DFT results

We ran HSE on LaAlF6 (space group R-3) and found that its theoretical E_gap is 8.90 eV.

We ran r²SCANh on Lu12AuTa3O26(O2) (space group P2) and found that its theoretical E_gap is 2.00 eV.

When LaY2In3O9 (space group P63, No. 173) is calculated with HSE, the theoretical E_gap is 3.63 eV.

We ran HSE on Cd14GeTe16 (space group P-42m) and found that its theoretical E_gap is 1.53 eV.

We ran vdW-DF-cx on Bi2SeS3 (space group Cmc21) and found that its theoretical E_gap is 1.00 eV.

When CdBe7Ge8N16 (space group P1, No. 1) is calculated with r²SCANh, the theoretical E_gap is 4.42 eV.

We ran HSE on CaMg4O5 (space group R-3m, No. 166) and found that its theoretical E_gap is 6.03 eV.

When calcium metatantalate (space group Pbcn, No. 60) is calculated with HSE, the theoretical E_gap is 6.00 eV. In experiments on CaTa2O6 (phase not stated), the band gap is 4.0 eV.

We ran HSE on MgGa2SiN4 (space group Pmn21, No. 31) and found that its theoretical E_gap is 4.50 eV.

When Ni2GaSi2 (space group I4/mmm, No. 139) is calculated with r²SCAN, the theoretical E_gap is 0.00 eV.

We ran r²SCAN on PdIn3 (space group Pnma, No. 62) and found that its theoretical E_gap is 0.00 eV.

When RbY7Te20 (space group C2/c) is calculated with HSE, the theoretical E_gap is 0.56 eV.

We ran r²SCAN on Pt4Zn5 (space group I4/mmm, No. 139) and found that its theoretical E_gap is 0.00 eV.

When Cs3Cu3Sb2O8 (space group R-3m, No. 166) is calculated with HSE, the theoretical E_gap is 2.91 eV.

When MgAl2GeN4 (space group Pc, No. 7) is calculated with G0W0 with spin-orbit coupling, the theoretical E_gap is 5.20 eV.

We ran r²SCAN on Mg9In2N8 (space group C2, No. 5) and found that its theoretical E_gap is 1.11 eV.